Within GGA-PBEsol, Pt2MgCoO4 (space group No. 10) is found to have a mean distance from the Mg site to its 6 nearest neighbours of 1.995 Å. Within r²SCAN, Mg3SiGe2N6 (space group No. 12) is found to have a mean distance from the Mg site to its 6 nearest neighbours of 2.179 Å. Within rVV10, MnMgCl2Br2 (space group No. 12) is found to have a mean distance from the Mg site to its 6 nearest neighbours of 2.593 Å.